Calculated properties

With r2SCAN+rVV10, we obtain for Na4Li7CuP4 (P-43m) a density of 2.33 g/cm³ and a cohesive energy of 2.71 eV/atom. Calculations on Hf3SiO8 (#215) with r2SCAN yield a density of 9.20 g/cm³ and a cohesive energy of 7.43 eV/atom. With r2SCAN, we obtain for Fe2Ga (Cmmm) a density of 8.02 g/cm³, an energy above competing phases of 23 meV/atom, a cohesive energy of 4.16 eV/atom and a states at Fermi level of 0.44 per eV per atom. With r2SCAN, we obtain for CaYO2F (#160) a density of 3.92 g/cm³ and a cohesive energy of 6.20 eV/atom. With r2SCAN, we obtain for Ba2Sn3O8 (barium tin oxide) (#166) a density of 5.92 g/cm³, an energy above competing phases of 106 meV/atom and a cohesive energy of 5.03 eV/atom. With r2SCAN+rVV10, we obtain for PHF4 (#19) a density of 2.52 g/cm³, an energy above competing phases of 28 meV/atom and a cohesive energy of 3.85 eV/atom. Calculations on Na2ScIn3Te6 (sodium scandium indium telluride) (#164) with r2SCAN+rVV10 yield a density of 5.68 g/cm³, an energy above competing phases of 20 meV/atom, a cohesive energy of 3.29 eV/atom and a states at Fermi level of 0.15 per eV per atom. With r2SCAN, we obtain for the Hf-Cu-Ga compound Hf2CuGa5 (#123) a density of 9.95 g/cm³, an energy above competing phases of 0 meV/atom, a cohesive energy of 4.28 eV/atom and a states at Fermi level of 0.26 per eV per atom. Calculations on Re6IrPt (P-6m2) with r2SCAN yield a density of 21.40 g/cm³, an energy above competing phases of -2 meV/atom, a cohesive energy of 7.51 eV/atom and a states at Fermi level of 0.56 per eV per atom. Calculations on FePdSi (iron palladium silicide) (#189) with r2SCAN yield a density of 8.08 g/cm³, an energy above competing phases of 114 meV/atom, a cohesive energy of 4.82 eV/atom and a states at Fermi level of 0.39 per eV per atom. With r2SCAN+rVV10, we obtain for ordered Ge0.5Si0.5N (#156) a density of 4.24 g/cm³, an energy above competing phases of 472 meV/atom and a cohesive energy of 4.99 eV/atom. Calculations on Cu2BeGe2Si3As8 (#81) with HSE06 yield a density of 4.84 g/cm³ and an energy above competing phases of 27 meV/atom. With r2SCAN+U, we obtain for Cu3TiTa3O11 (R-3c) a density of 7.72 g/cm³ and an energy above competing phases of 21 meV/atom. With r2SCAN, we obtain for YSb3Se6 (Pmn21) a density of 5.52 g/cm³, an energy above competing phases of 28 meV/atom and a cohesive energy of 3.43 eV/atom. Calculations on ordered NaMg0.5Zn0.5P (#187) with r2SCAN yield a density of 2.62 g/cm³ and a cohesive energy of 2.58 eV/atom. Calculations on B2 TiCo (no spin) with r2SCAN yield a density of 6.90 g/cm³, a cohesive energy of 4.95 eV/atom and a states at Fermi level of 1.413 per eV per atom. With r2SCAN, we obtain for Ca3Mg6SnGeSi3 (#99) a density of 2.78 g/cm³, an energy above competing phases of 30 meV/atom, a cohesive energy of 3.12 eV/atom and a states at Fermi level of 0.15 per eV per atom. Calculations on Sr18NiTi6Ge2O36 (#69) with r2SCAN yield a density of 5.24 g/cm³, an energy above competing phases of 11 meV/atom and a cohesive energy of 5.86 eV/atom. Calculations on ordered BeGe0.5Si0.5P2 (#82) with r2SCAN+rVV10 yield a density of 2.97 g/cm³, an energy above competing phases of 0 meV/atom and a cohesive energy of 4.26 eV/atom. With r2SCAN+rVV10, we obtain for Ba2Pb(TeO3)3 (#143) a density of 6.13 g/cm³, an energy above competing phases of 93 meV/atom and a cohesive energy of 4.46 eV/atom. With r2SCAN, we obtain for Cs4AgPO4 (P21/c) a density of 4.62 g/cm³, an energy above competing phases of 29 meV/atom and a cohesive energy of 3.88 eV/atom. Calculations on Cr3Te4 (chromium telluride) (#12) with r2SCAN yield a density of 6.30 g/cm³, an energy above competing phases of -14 meV/atom, a cohesive energy of 3.25 eV/atom and a states at Fermi level of 0.32 per eV per atom. With r2SCAN+rVV10, we obtain for LiGaSiSe4 (#82) a density of 4.22 g/cm³, an energy above competing phases of 1 meV/atom and a cohesive energy of 3.71 eV/atom. Calculations on Ni3Hf7S14 (nickel hafnium sulfide) (#147) with PBEsol yield a density of 7.12 g/cm³, an energy above competing phases of 25 meV/atom and a states at Fermi level of 0.19 per eV per atom.